DFT results

[DFT-PBEsol] Li5NiN2 (No. 164): highest magnetic moment on any atom = 0.65 μ_B, J_s = 0.14 T, abs(P(E_F)) = 98 %, energy gain of the FM state over the most stable alternative spin configuration = 4 meV per magnetic atom
[r²SCAN+U] Ca2TiF6 (No. 71): cell volume per atom = 12.7 Å³ per atom
[r²SCAN+rVV10] Y2TiSnO6 (No. 11): formation energy from the elements = -3.31 eV atom⁻¹
[DFT (r2SCAN)] Al4GeC2 (No. 143): formation energy from the elements = -0.05 eV atom⁻¹
[r²SCAN+rVV10] MgMnCo3Ge (No. 186), (11-23) facet: surface energy γ = 2.11 J/m2
[DFT (r2SCAN)] Cu5InO4 (No. 60): net magnetic moment μ = 0.00 Bohr magnetons per atom
[DFT (r2SCAN)] Ag2NbSbO6 (No. 12): cell volume per atom = 14.2 Å³ per atom
[DFT (r2SCAN)] Ag3ScGeO5 (No. 12): cell volume per atom = 13.1 Å³ per atom
[r²SCAN+U] DyNiPtO4 (No. 5) (remark: 4f moments left out): highest magnetic moment on any atom = 0.66 μ_B, J_s = 0.00 T
[DFT (r2SCAN)] FeCo3Ni3B3 (P63mc), (10-10) surface: work function = 4.77 eV
[r²SCAN+rVV10] CsNaMn2P2 (No. 129): net magnetic moment μ = 0.00 Bohr magnetons per atom
[DFT (r2SCAN)] Zn3ScN3 (No. 160): theoretical density = 5.90 g/cc, energy relative to the most stable decomposition products = -7 meV/atom, E_coh per atom = 3.91 eV atom⁻¹